With r2SCAN on r2SCAN+rVV10 geometries, we obtain for a surface Co atom (bonded to 9 Co, and to C of the adsorbate; 0.1 Å above the adsorbate-free surface's top heavy atom; one of 3 alike) beside reacted SiMe3(NHSiMe3) (split into C5H16NSi2 (on Co) and CH3 (on Co)) on bare Co(0001) surface (at a coverage of 0.68/nm²) (remark: other products may be lower) a Bader charge of Co (ground state) of 0.11 e, a Bader charge of Co (with the core hole, counting its charge) of -0.01 e, a local spin moment of Co (ground state) of 1.80 μB and a local spin moment of Co (with the core hole) of 0.48 μB. With r2SCAN meta-GGA, we obtain for an O atom (bonded to 3 Ga; 2.70 Å from the defect) at an O vacancy holding one H (charge +1; as H on metal; the missing O was bonded to 2 In and 2 Ga; nearest metals Ga at 1.8 Å, Ga at 2.6 Å, In at 2.7 Å, Ga at 3.5 Å and Ga at 3.5 Å) in In-Ga-O in the amorphous phase (In:Ga at. ratio 2:1) (remark: not checked against measurements; a learned potential made the glass; includes a lasting rearrangement of the glass; without the cell's charged background, about 0.2 eV higher per unit of positive charge; with the core hole its sign may differ) an initial-state O 1s binding-energy shift (relative to its element's mean in the defect-free film) of 0.49 eV and an initial-state O 1s binding-energy shift (relative to the same atom without the defect) of -0.09 eV. Calculations on the reaction (Cp)* → cyclo[CCHCHCHCH]* + H* on Si/Ti-terminated C54-TiSi2(131) (axes a < b < c) with optB88-vdW//rev-vdW-DF2 (remark: the same calculation in rev-vdW-DF2 missed its lab check) yield an activation barrier from the adsorbed reactant of 1.53 eV. Calculations on IrTa (space group Pmma, no. 51) (monocrystalline with (001) top facet, current flow along [010], zero surface specularity) with PBEsol + a Boltzmann size-effect model (remark: not checked against measurements; its bulk resistivity comes from a calculation that missed its lab check; the lattice has imaginary phonons at 295 K in one or more functionals) yield a thin-film resistivity at 295 K (5 nm thick) of 30.1 μΩ cm, a thin-film resistivity at 295 K (10 nm thick) of 27.7 μΩ cm and a thin-film resistivity at 295 K (20 nm thick) of 26.4 μΩ cm. With harmonic transition-state theory on RPBE//rev-vdW-DF2, we obtain for the reaction Al(CH3)ClF* → AlClF* + CH3* on Al/Ru-terminated RuAl(110) a log10 of the forward rate constant in s⁻¹ (200 °C) of 10.1, a log10 of the forward rate constant in s⁻¹ (300 °C) of 10.5, a log10 of the forward rate constant in s⁻¹ (400 °C) of 10.8, a log10 of the backward rate constant in s⁻¹ (300 °C, per site at unit coverages) of 10.5 and a log10 of the reaction probability per collision from the gas (300 °C) of 0.0. Calculations on monoclinic (P21/c) Hf₀.₅Zr₀.₅O₂ with Al on 3.12% and Gd on 3.12% of cation sites and compensating vacancies on 1.56% of O sites (0 GPa, Hf₁₅Zr₁₅AlGdO₆₃ quasirandom supercell, single configuration) with r2SCAN+rVV10 (remark: not checked against measurements) yield a shortest edge of the pseudocubic cell of 5.123 Å, a middle edge of the pseudocubic cell of 5.200 Å and a longest edge of the pseudocubic cell of 5.268 Å. With ωB97X-D3(BJ), we obtain for the transition structure for formation of Sn(CH₃)₃Cl and SiH₂ClCH₃ via gas-phase ligand exchange of Sn(CH₃)₄ with SiH₂Cl₂ (singlet PES) a Si-C distance (forming bond) of 2.05 Å and a Si-C Mayer bond order (forming bond) of 0.74. Calculations on a freestanding (001)-oriented monoclinic HfO₂ (P21/c) thin film with a thickness of 6 cation layers (2×1 cell, bare faces, 2 lutetium in place of hafnium and 1 oxygen vacancy per 53 Å² cell, dopants in the first cation layer from the surface) with r2SCAN+rVV10 (remark: not checked against measurements) yield a solution energy (taking up bixbyite Lu2O3 and giving off monoclinic HfO2) of -0.104 eV per Lu and a change on doping in the vacuum-level step (face near the dopants minus far face) of -0.41 eV. Calculations on the reaction Sb(CH3)3(g) → Sb(CH3)2* + CH3* (dissociative adsorption; Sb(CH3)2 goes to the P atom and CH3 to the Ga atom) at the two atoms of one dimer (bare Ga and bare P) on clean GaP(001) (2×4) surface reconstructed with mixed dimers (2.36 nm² supercell) with r2SCAN+rVV10 (remark: charges from the smooth valence density) yield a total Bader charge of the atoms that came from the gas (at the transition state) of 0.08 e and a total Bader charge of the atoms that came from the gas (with the products adsorbed) of -0.07 e. Calculations on the recoil ejection of HfF from the surface of hydroxylated monoclinic HfO2(001), with 7.6 bridging OH per nm², then modified (added HF: 5.7 per nm²) (single-trajectory MD, 13.02 eV recoil of the whole HfF group along the outward surface normal, 5 Hf-O and 1 Hf-F bonds to the surface, Hf 1.93 Å below the highest atom, 1.06 nm² cell, 0 K, departing fragment including ligands taken along by the kicked atoms and excluding any that broke off) with r2SCAN molecular dynamics (remark: may be off, as the trajectory didn't conserve energy well) yield a force pulling the departing fragment back (at 200.8 fs) of 0.30 eV/Å, a force pulling the departing fragment back (at 263.8 fs) of 0.83 eV/Å, a force pulling the departing fragment back (at 347.6 fs) of -0.95 eV/Å, a force pulling the departing fragment back (at 435.7 fs) of 1.34 eV/Å and a force pulling the departing fragment back (at 515.44 fs) of -1.49 eV/Å. With r2SCAN meta-GGA, we obtain for a free-standing 0.75 nm thick (100) film of OsAl (space group Pm-3m) (5 atomic layers, both faces Al-terminated, 300 K, current along [011]) (remark: not checked against measurements) a ballistic conductance per width (Fermi level shifted by -0.2 eV) of 6.64 G₀/nm, a ballistic conductance per width (Fermi level shifted by -0.1 eV) of 5.85 G₀/nm, a ballistic conductance per width (Fermi level shifted by +0.1 eV) of 4.78 G₀/nm and a ballistic conductance per width (Fermi level shifted by +0.2 eV) of 4.19 G₀/nm. Calculations on an In atom (bonded to 6 O; 3.05 Å from the defect) at an O vacancy holding two H (charge +2; as one H on metal and a hydroxyl; the missing O was bonded to 4 In; nearest metals In at 1.9 Å, In at 2.0 Å, In at 2.4 Å, In at 2.6 Å and In at 3.3 Å) in In-Zn-O in the amorphous phase (In:Zn at. ratio 2:1) with r2SCAN meta-GGA (remark: such values missed their lab check, which had only other elements; a learned potential made the glass; includes a lasting rearrangement of the glass) yield a quadrupole coupling C_Q of ¹¹⁵In of -100 MHz and a field-gradient asymmetry η of 0.85. Calculations on gaseous As(NEt2)2(OH) (name: bis(diethylamino)(hydroxy)arsine) with B2GP-PLYP-D3(BJ)//ωB97X-D3(BJ) (remark: not checked against measurements; the ion is at best metastable) yield an adiabatic electron affinity of -0.59 eV and an anion vertical detachment energy of 1.26 eV. With r2SCAN meta-GGA, we obtain for a Zn atom (neighbours O at 1.93, 1.96, 1.97 and 2.05 Å; nearest metal Zn at 3.08 Å; 2.43 Å from the defect) at interstitial H (charge +1; as a hydroxyl; nearest metals Zn at 2.4 Å, Zn at 2.5 Å, Zn at 2.6 Å, Zn at 2.7 Å and In at 2.7 Å) in In-Zn-O in the amorphous phase (In:Zn at. ratio 1:2) (remark: such values missed their lab check; a learned potential made the glass) a quadrupole coupling C_Q of ⁶⁷Zn of 14.7 MHz and a field-gradient asymmetry η of 0.36. Calculations on Be on Si's site next to interstitial H in 4H-SiC (space group P63mc) (4H polytype, charge -1, on the Si site with 4 C at 1.89 to 1.90 Å) with r2SCAN meta-GGA (remark: such values missed their lab check) yield an initial-state C 1s binding-energy shift from the perfect crystal (one atom 1.9 Å from the defect's centre) of -0.41 eV, an initial-state C 1s binding-energy shift from the perfect crystal (mean over 3 atoms 2.0 Å from the defect's centre) of -1.17 eV, an initial-state Si 2p binding-energy shift from the perfect crystal (mean over 3 atoms 2.9 Å from the defect's centre) of -0.42 eV, an initial-state Si 2p binding-energy shift from the perfect crystal (one atom 3.0 Å from the defect's centre) of -0.53 eV, an initial-state Si 2p binding-energy shift from the perfect crystal (mean over 3 atoms 3.1 Å from the defect's centre) of -0.53 eV and an initial-state Si 2p binding-energy shift from the perfect crystal (mean over 3 atoms 3.3 Å from the defect's centre) of -0.53 eV. Calculations on perovskite NaTaO3 ((110) film at +2% biaxial strain, space group Pna21, pseudocubic axes a ≤ b) with DFT-LDA (remark: not checked against measurements) yield a lattice constant a of 3.856 Å, a lattice constant b of 3.856 Å, a lattice constant c of 3.923 Å, a volume per formula unit of 58.30 Å³, a mean bond angle at the anions that join octahedra of 157.1 degrees and a largest deviation of a cell angle from 90° of 2.0 degrees.